First-principles data

Compound	Case	Method	Remark	Result
distorted, bare (100) slab of cubic TaN	surface Ta atom (bonded to 5 N, and to N of the adsorbate; 0.5 Å below the adsorbate-free surface's top heavy atom; one of 3 alike) beside intact adsorbed benzotriazole, surface concentration Γ = 0.65 nm⁻²	PBEsol ΔSCF on r2SCAN+rVV10 geometries	its lab check passed, but had no case like this; the thin slab distorts; the surface is metastable, as it has a lower form; the slab is probably too thin, so it may be 0.4 eV off; its calibration, in a metal, may not carry over	binding energy of the Ta 4f7/2 photoemission line (zero at the Fermi level, calibrated using one measured line) 23.73 eV
adsorbate-free Ta (110) facet	surface Ta atom (bonded to 10 Ta, and to Cl and Hf of the adsorbate; level with the adsorbate-free surface's top heavy atom; one of 2 alike) beside the adsorbed product of the step HfCl4 → HfCl3* + Cl*, surface concentration Γ = 0.81 nm⁻²	r2SCAN ΔSCF on r2SCAN+rVV10 geometries	its lab check passed, but had no case like this; the product may have lower forms	binding energy of the Ta 4f7/2 photoemission line (zero at the Fermi level, calibrated using one measured line) 21.75 eV; Ta 4f7/2 relative binding energy (substrate line set to zero) 0.18 eV; initial-state contribution to the Ta 4f7/2 core-level shift relative to the substrate peak 0.20 eV; relaxation contribution to the Ta 4f7/2 chemical shift with respect to the substrate peak -0.02 eV